Calculated properties

Crystal; Symmetry; Case; Theory; Remark; Result
amorphous In-Ga-Zn oxide (In:Ga:Zn = 3:2:1); -; O atom (neighbours Ga at 1.96 Å (which has 5 O), In at 2.02 Å (5 O), In at 2.09 Å (6 O)), defect-free, quenched sample 1, 1 eV broadening, energy scale calibrated to ZnO's measured peak; r²SCAN with a full core hole; "such values missed their lab check; a learned potential made the glass"; "onset of the O K-edge absorption (where the cross-section reaches 0.25 Mb) 531.52 eV; centroid of the O K-edge absorption (over 528 to 548 eV) 538.61 eV; peak energy of the O K-edge absorption (1st of 3 peaks) 533.7 eV; peak energy of the O K-edge absorption (2nd of 3 peaks) 535.1 eV; peak energy of the O K-edge absorption (3rd of 3 peaks) 538.0 eV"
Bi atom inserted into amorphous TiB₂; -; largest interstitial voids as initial sites, relaxed, arithmetic mean over sites; PBEsol on r²SCAN geometries; "not checked against measurements; a learned potential made the glass; the glass settled further at some sites; an estimate, as the glass settled further at some sites"; solution energy (against bulk Bi) 2.50 eV
monoclinic HfO2; P21/c; Zr on Hf's site next to interstitial Li, charge +1, atom: Zr with 7 O at 2.06 to 2.25 Å, part of the defect; r²SCAN ΔSCF; such values missed their lab check, which had only other elements; "core-level Zr 3d binding-energy shift (relative to Zr on Hf's site at charge 0) 0.27 eV; initial-state part of the Zr 3d shift (relative to Zr on Hf's site at charge 0) 0.27 eV; final-state (screening) part of the Zr 3d shift (relative to Zr on Hf's site at charge 0) 0.00 eV"
adsorbate-free Al (111) facet; -; "surface Al atom (bonded to 9 Al, and to C of the adsorbate; 0.1 Å above the adsorbate-free surface's top heavy atom) beside the adsorbed product of the step CoCp(CO)2 → Co(C5H5)(CO)* + CO*, θ = 0.91 nm⁻²"; RPBE ΔSCF on r²SCAN+rVV10 geometries; "its lab check passed, but had no case like this; the product may have lower forms"; "core-level Al 2p3/2 binding energy (from the Fermi level, calibrated to one measured line) 72.91 eV; core-level Al 2p3/2 binding-energy shift (relative to the substrate's own line) 0.27 eV"
reaction SiH2I2* → SiHI2* + H* on Si-terminated IrSi(011) (axes b < a < c) precovered with 4.4 PF3 per nm²; -; lateral cell area: 1.57 nm²; optB88-vdW//rev-vdW-DF2; "the same calculation in rev-vdW-DF2 missed its lab check on clean surfaces' barriers; an adsorbed state may be short-lived; the barrier may be too low, as DFT didn't follow the whole path"; reverse activation barrier from the separately adsorbed products 1.29 eV
clean (100) surface of NiO; -; etch step CH3F(g) → CH3 (on 1 Ni) + F (on 1 Ni) (CH3F breaking its C-F bond), A = 1.38 nm² per surface cell; rev-vdW-DF2//r²SCAN+rVV10; "not checked against measurements; no Hubbard U"; "activation barrier (from the adsorbed state) 1.61 eV; transition-state energy (relative to the separated reactants) 1.27 eV; reverse barrier 1.52 eV; overall barrier (largest rise from any state to a later one) 1.61 eV"
gas-phase ion-pair formation e⁻ + Y(allyl)3 → Y(allyl)2⁺ + allyl⁻ + e⁻; -; -; B2GP-PLYP-D3(BJ)//ωB97X-D3(BJ); not checked against measurements; thermochemical threshold energy at 0 K 7.81 eV
amorphous Ga-Zn oxide (Ga:Zn = 1:2); -; O atom (bonded to 1 Ga and 3 Zn at 1.88 to 2.06 Å), defect-free, quenched sample 6; LAK on r²SCAN geometries; "such values missed their lab check; a learned potential made the glass"; quadrupole coupling C_Q of ¹⁷O -1.89 MHz
one Pb atom on defect-free freestanding single-layer 1H-MoSe₂; -; adsorption geometry, 81-atom sheet under periodic boundary conditions; r²SCAN+rVV10; -; "highest filled level relative to the vacuum (on the atom's side) -4.47 eV; lowest empty level relative to the vacuum (on the atom's side) -3.87 eV"
amorphous In-Zn-O with In:Zn = 2:1; -; "In atom (bonded to 5 O and 1 H; to 5 O without the defect; 2.02 Å from the defect) at interstitial H (charge -1; as H on metal; nearest metals In at 1.9 Å, In at 2.0 Å, Zn at 2.9 Å, In at 3.1 Å and In at 3.1 Å)"; LAK on r²SCAN geometries; "such values missed their lab check, which had only other elements; a learned potential made the glass; usually not the lowest form at this charge"; quadrupole coupling C_Q of ¹¹⁵In 103 MHz
InGaZnO4; P2/m; Ga on Zn's site next to interstitial O, with its cations ordered, net spin 0 μB at charge +1 and 1 μB at charge 0, in a metastable form at charge +1; DD-r²SCAN; "one charge is never the lowest (negative U); the pair isn't bound at some charges"; "transition level above valence band (+1/0) 2.58 eV; transition level below conduction band (+1/0) 1.50 eV"
reaction Al(CH3CH(CH2)CH3)2(dmap)* → Al(CH3CH(CH2)CH3)(dmap)* + CH3CH(CH2)CH3* on Al/Cu-terminated θ-CuAl2(101); -; dmap: 1-dimethylamino-2-propoxide; harmonic transition-state theory on rev-vdW-DF2; this method missed its lab check on barriers; "log10 of the forward rate constant in s⁻¹ (200 °C) 3.3; log10 of the forward rate constant in s⁻¹ (300 °C) 4.9; log10 of the forward rate constant in s⁻¹ (400 °C) 6.0; log10 of the backward rate constant in s⁻¹ (300 °C, per site at unit coverages) 0.6; log10 of the reaction probability per collision from the gas (300 °C) -0.3"